Calculated properties

Task: estimate the PBEsol result for Cs6 Nb1 Se8 Ta1 (P-43m, no. 215) (in the Cs6TaNbPo8 lattice).
Answer: effective mass of electrons 0.93 m_0

Q: What does r2SCAN give for TaNO (C2/m)?
A: The effective mass of electrons is 1.19 m_0.

Q: What does LDA give for KBaP (F-43m) (+2.4% biaxial strain in the (110) plane)?
A: The effective mass of electrons is 0.24 m_0.

Task: estimate the r2SCAN result for Al5 As1 P2 Sb2 (Imm2, no. 44) (pressure: 1.5 GPa) (remark: doubtful).
Answer: effective mass of electrons 0.29 m_0

Q: What does rVV10 give for C7H6Cl4N2O2 (Cc, no. 9)?
A: The effective mass of electrons is 3.36 m_0.

Task: estimate the r2SCAN result for Cl1 Rb1 (R3m, no. 160).
Answer: effective mass of electrons 0.44 m_0
When Cl1 Rb1 (Fm-3m) is measured, the electron mass is 1.038 m_e (polaron mass, low temperature, cyclotron resonance).

Q: What does r²SCAN+rVV10 give for C10H2F4O2S (P-1, no. 2)?
A: The effective mass of electrons is 1.05 m_0.

Q: What does LAK give for Ag1 S1 Se1 Y1 (P2_1, no. 4) (pressure: 4 GPa)?
A: The effective mass of electrons is 0.66 m_0.